a Ge dangling bond (backed by three O) near the interface of GeO2 on Ge(001), 3.7 Å into the amorphous GeO2 from interface 2, total charge 0, reaction: Ge• + H2O → Ge-OH + H by DFT-r2SCAN (remark: one path at one site in one model; the released atom ends up bonded, not free; the reactants have a lower arrangement; only H's modes are counted; not checked against measurements) => zero-point energy of the transition state minus that of the reactant state, with hydrogen -0.187 eV, ZPE correction to the forward barrier (D) -0.132 eV, zero-point shift of the backward barrier, protium -0.086 eV, ZPE correction to the reverse activation energy (D) -0.061 eV, ZPE correction to ΔE_rxn with ordinary hydrogen (protium) -0.102 eV, reaction ZPE change, products minus reactants, with D -0.072 eV
wurtzite aluminum nitride (space group P63mc), Ir at the Al position (Ir_Al), charge -1, spin 3/2, about C3v symmetry, nucleus: Al with 4 N at 1.85 to 1.90 Å, 3.2 Å from the atom with the most spin, mean of 3 alike by PBEsol on HSE06 geometries => ²⁷Al C_Q -2.79 MHz, integrated spin magnetization in the atom's Voronoi volume 0.014 electrons